Computed values

formula	symmetry	case	functional	result
CuFeI₄	Cm	-1.5% biaxial strain parallel to (001)	LDA	density of states within about 0.2 eV of the Fermi energy 1.160 states/eV per atom; spin polarisation near the Fermi level -37.59 %; largest on-site spin moment 3.226 Bohr magnetons
C15 ZrZn₂	-	at p = 2.5 GPa	PBE	density of states within about 0.2 eV of the Fermi energy 1.254 states/eV per atom
TiTaCo₆	P4/mmm	+4.5% biaxial strain parallel to (100)	LDA	density of states within about 0.2 eV of the Fermi energy 1.347 states/eV per atom; spin polarisation near the Fermi level -39.82 %; largest on-site spin moment 0.922 Bohr magnetons
ZnSbBiO	P4/nmm	at p = 3 GPa	LDA	density of states within about 0.2 eV of the Fermi energy 0.267 states/eV per atom